{"compound": "Er₇IrI₁₂", "space_group": "R3̄", "method": "r2SCAN+rVV10", "enthalpy of formation [eV per atom]": -1.5}
{"compound": "SrPdIn", "space_group": "P6̄2m", "method": "r2SCAN", "enthalpy of formation [eV per atom]": -0.7}
{"compound": "NbB2", "space_group": "I41/amd", "method": "r2SCAN", "enthalpy of formation [eV per atom]": -0.7, "lab value": "NbB2 (P6/mmm): formation enthalpy -251.2 kJ/mol (298 K)"}
{"compound": "Sc₄Fe₃In₁₆", "space_group": "P4/mmm", "method": "r2SCAN", "enthalpy of formation [eV per atom]": -0.2}
{"compound": "KSrPS4", "space_group": "Pnma", "method": "r2SCAN+rVV10", "enthalpy of formation [eV per atom]": -1.4}
{"compound": "Sr2PdCu4Ga3", "space_group": "P-4m2", "method": "r2SCAN", "enthalpy of formation [eV per atom]": -0.3}
{"compound": "monoclinic LaPt₂Ge₂", "space_group": "P2₁/c", "method": "r2SCAN", "enthalpy of formation [eV per atom]": -1.0}
{"compound": "Mn₈Si₂B₃", "space_group": "Pmmn", "method": "r2SCAN", "enthalpy of formation [eV per atom]": -0.3}
{"compound": "YSc₄Ru₅", "space_group": "P4/mmm", "method": "r2SCAN", "enthalpy of formation [eV per atom]": -0.5}
{"compound": "Hf₂PtAu₆", "space_group": "C2/m", "method": "r2SCAN", "enthalpy of formation [eV per atom]": -0.5}
{"compound": "Ca₂CrNbO₆", "space_group": "Fm3̄m", "method": "r2SCAN+U", "enthalpy of formation [eV per atom]": -3.0}
{"compound": "CsYTiS4", "space_group": "P21/m", "method": "r2SCAN+rVV10", "enthalpy of formation [eV per atom]": -1.9}
{"compound": "Ba2CaMg", "space_group": "Imm2", "method": "r2SCAN", "enthalpy of formation [eV per atom]": 0.0}
{"compound": "CsUZrTe₅", "space_group": "Pmma", "method": "r2SCAN+rVV10", "enthalpy of formation [eV per atom]": -1.1}
{"compound": "La₂Ni₅Ir₅", "space_group": "Pmmm", "method": "r2SCAN", "enthalpy of formation [eV per atom]": -0.4}
{"compound": "Ba₂LaGeSe₅", "space_group": "Cmc2₁", "method": "r2SCAN+rVV10", "enthalpy of formation [eV per atom]": -1.8}
{"compound": "Ag₂FeSn₃Se₈", "space_group": "R3̄m", "method": "r2SCAN", "enthalpy of formation [eV per atom]": -0.4}
{"compound": "Rb₅NpF₉", "space_group": "Cmc2₁", "method": "r2SCAN+U", "enthalpy of formation [eV per atom]": -3.3}
{"compound": "CuAu₈", "space_group": "I4/mmm", "method": "r2SCAN", "enthalpy of formation [eV per atom]": 0.0}
{"compound": "Co₂P₅O₁₆", "space_group": "P2/c", "method": "r2SCAN+U", "enthalpy of formation [eV per atom]": -2.0}
{"compound": "Sc₃NiIr₂", "space_group": "P4/mmm", "method": "r2SCAN", "enthalpy of formation [eV per atom]": -0.9}
{"compound": "Sc2Rh5Sn", "space_group": "Pbam", "method": "r2SCAN", "enthalpy of formation [eV per atom]": -0.8}
{"compound": "Sr2AmTaO6", "space_group": "P21/c", "method": "r2SCAN", "enthalpy of formation [eV per atom]": -3.3}
{"compound": "Er₂CdGe₂", "space_group": "P4/mbm", "method": "r2SCAN", "enthalpy of formation [eV per atom]": -0.8}